First-principles data

* AlBNAs (No. 187): r2SCAN+D3(BJ)-ATM (remark: doubtful: it relaxed to a cell whose proportions differ from the given one's by over 8%) calculated direct gap E_g,dir 0.573 eV
* ordered Sn0.5Ge0.5O2 (No. 31), uniaxial strain ε = +1.5% along [100]: PBE hole conductivity effective mass (directional harmonic mean) 1.520 m0, E(ε) − E(0) 2.297 meV per atom, uniaxial normal stress (compression negative) 4.461 GPa
* ordered In0.25Ga0.25Al0.5P (No. 156): PET-MAD-S 1.6 (machine-learned potential) formation energy per atom -0.56 eV/atom
* WSiC2 (No. 156), P3m1-type order, 38% pairs of dissimilar atoms: PBEsol mean atomic volume 11.5 Å3/atom